We ran RPBE on a single Ru adatom on Ru(0001) with Ga in a quarter of its top layer (remark: the same calculation in r2SCAN+rVV10 missed its lab check on metal adatoms; functionals disagree on its spin; the added element's arrangement is assumed) and found that its atomic adsorption energy with respect to the isolated atom (negative means binding) is -4.657 eV.